DFT results

Q: What does r2SCAN with HSE06 band edges give for interstitial H in Sc3InS6 (space group R3) (in the growth that favours it most)?
A: The E_form (E_F at midgap) is 0.97 eV.

Q: What does r2SCAN with HSE06 band edges give for an interstitial H atom in Cu₂ScGaO₄ (space group P3̄m1) (in the growth regime where the defect forms most readily)?
A: The E_form (E_F at midgap) is 1.71 eV.

Q: What does r2SCAN with HSE06 band edges give for C on P's site in PdP2 (space group C2/c) (in the growth that favours it most)?
A: The E_form (E_F at midgap) is 2.58 eV.

Q: What does r2SCAN with HSE06 band edges give for Co substituting for Zn in CaZn₂As₂ (space group P3̄m1) (in the growth regime where the defect forms most readily)?
A: The E_form (E_F at midgap) is 0.24 eV.